First-principles data

[r2SCAN with HSE06 band edges] cubic Dy₂O₃, Be(Dy) center, Wyckoff site 8a, coordination number 6 with O ligands, mean distance 2.28 Å, each chemical potential equal to the energy per atom of the pure element (remark: the guest's 4f shell is frozen; not checked against measurements): formation energy with Fermi level in mid gap = 5.39 eV, most stable charge with Fermi level in mid gap = -1 e
[rev-vdW-DF2 with HSE06 band edges] rock-salt PbSe (Fm-3m), interstitial C, with the pure elements as reservoirs (remark: a lower state may be missing; not checked against measurements): formation energy with Fermi level in mid gap = 4.68 eV, most stable charge with Fermi level in mid gap = 0.00 e